First-principles data

gaseous Ru(MeCp)H (name: hydrido(methylcyclopentadienyl)ruthenium) was studied in CCSD(T)//ωB97X-D3(BJ) (remark: not checked against measurements), where its ionisation energy (vertical) equals 7.38 eV, its adiabatic ionization energy (AIE) equals 7.07 eV and its vertical electron affinity equals 0.45 eV.